{"compound": "In2SiTe", "space_group": "I-42d", "method": "r2SCAN+rVV10", "mean atomic volume [Å³ per atom]": 31.5}
{"compound": "n = 3 Ruddlesden–Popper Sr4Ti3O10", "method": "r2SCAN+U+rVV10", "mean atomic volume [Å³ per atom]": 12.6}